Calculated properties

According to DD-RSH-CAM, hydrogen in an interstitial position (Hᵢ) in anatase titanium dioxide [I4₁/amd, tetragonal] (remark: this method missed its lab check on levels) has a ZPL for capture of a valence-band hole (initial charge state 0) of 4.35 eV, a lattice relaxation energy for hole capture by the 0 charge state of 0.91 eV, an average phonon energy for hole capture in charge state 0 of 94 meV, a HR factor S, lower limit (h⁺ capture, charge state 0) of 9.7, a classical activation energy for non-radiative capture of a hole by the defect with charge 0 of 3.28 eV and a vertical emission energy for radiative hole capture by the 0 state of 3.45 eV. According to DFT-PBEsol, Ti on Ir's site at the 1/2⟨110⟩ edge dislocation in Ir [Fm-3m] (Burgers vector 1/2⟨110⟩, line along ⟨112⟩, glide plane (111), one defect per 9.4 Å of line) (remark: the same calculation in r2SCAN missed its lab check in other metals) has a binding energy to the dislocation (positive = attractive) of 0.48 eV. According to DFT-r2SCAN, polar orthorhombic ZrO₂ (Pca2₁) with N on 3.12% of anion sites, charge-compensated by vacancies on 1.56% of O sites (monodomain (001) film under -2% biaxial epitaxial strain, Zr₃₂O₆₁N₂ cell, long axis along 1, polarization (relative to fluorite) along 3) (remark: not checked against measurements; functionals disagree widely) has a piezoelectric coefficient e33 of -0.40 C/m2. According to scalar-relativistic LDA, a pair of neutral Li and I atoms in vacuum (lowest-energy electronic solution found, vs. two non-interacting atoms) (remark: not checked against measurements) has a pair potential V(r) at r = 0.35 Å of 926.1 eV, a pair potential V(r) at r = 0.4 Å of 668.2 eV, a pair potential V(r) at r = 0.45 Å of 499.0 eV, a pair potential V(r) at r = 0.5 Å of 380.2 eV, a pair potential V(r) at r = 0.6 Å of 227.0 eV and a pair potential V(r) at r = 0.7 Å of 138.3 eV.